- YScSi2 [Amm2]: r²SCAN mean atomic volume 20.0 Å^3/atom
- Rb3CeSc3Se8 [R-3m]: r²SCAN+rVV10 mean atomic volume 29.4 Å^3/atom
- LiAlVF6 [P-31c]: r²SCAN+U mean atomic volume 10.8 Å^3/atom
- K3NaBr4 [Cmmm]: r²SCAN+rVV10 mean atomic volume 32.6 Å^3/atom
- BaCuRuO5 [C2/c]: r²SCAN+U mean atomic volume 13.4 Å^3/atom
- Ra2SmBiO6 [Fm-3m]: r²SCAN mean atomic volume 16.9 Å^3/atom
- Nd2MoC2 [P4_2/mnm]: r²SCAN mean atomic volume 17.6 Å^3/atom
- Rb2NaTaSe4 [Fddd]: r²SCAN+rVV10 mean atomic volume 34.6 Å^3/atom
- CaNiGa3 [Cmcm]: r²SCAN mean atomic volume 17.7 Å^3/atom
- CdB2O2(OH)4 [C2/c]: r²SCAN mean atomic volume 7.8 Å^3/atom
- Cu2MnGaS4 [I-42m]: r²SCAN mean atomic volume 18.9 Å^3/atom
- Ta2Ir2Au [P4/mbm]: r²SCAN mean atomic volume 16.9 Å^3/atom
- Ba2AgIn4Sn3 [P-4m2]: r²SCAN mean atomic volume 30.4 Å^3/atom
- Tl2PbZnF6 [R-3]: r²SCAN mean atomic volume 17.1 Å^3/atom
- AgZnAl6 [Amm2]: r²SCAN mean atomic volume 16.0 Å^3/atom
- Ca3AgAu3 [Imm2]: r²SCAN mean atomic volume 24.6 Å^3/atom
- LaNi2Cu9 [I41/amd]: r²SCAN mean atomic volume 13.4 Å^3/atom
- Ba2SrLaS4 [P2/m]: r²SCAN+rVV10 mean atomic volume 28.9 Å^3/atom
- Sc4RhAl [F-43m]: r²SCAN mean atomic volume 20.8 Å^3/atom
- FeCoNi2 [I4/mmm]: r²SCAN mean atomic volume 10.9 Å^3/atom
- PtAu2Zn [P4mm]: r²SCAN mean atomic volume 15.9 Å^3/atom
- Na2LiSrBr5 [Cmc2_1]: r²SCAN+rVV10 mean atomic volume 29.2 Å^3/atom
- Ti12CoZn3 [P4/mmm]: r²SCAN mean atomic volume 15.9 Å^3/atom
- HfTiIr [Imma]: r²SCAN mean atomic volume 17.2 Å^3/atom
- LaSeS [I4/mmm]: r²SCAN mean atomic volume 24.2 Å^3/atom
- C18H18OSi [P2_1]: r²SCAN+rVV10 mean atomic volume 9.4 Å^3/atom
- C3H9N3O2 [P212121]: r²SCAN+rVV10 mean atomic volume 7.9 Å^3/atom
- SrAuGe3 [I4mm]: r²SCAN mean atomic volume 21.7 Å^3/atom
- Ra3P4 [Fdd2]: r²SCAN+rVV10 mean atomic volume 32.2 Å^3/atom
- Fr2NaSbBr6 [Fm-3m]: r²SCAN+rVV10 mean atomic volume 36.0 Å^3/atom
- K3GdSb2O6 [P-3m1]: r²SCAN mean atomic volume 19.0 Å^3/atom
- Hf3Nb2Ir3 [P63/mcm]: r²SCAN mean atomic volume 18.1 Å^3/atom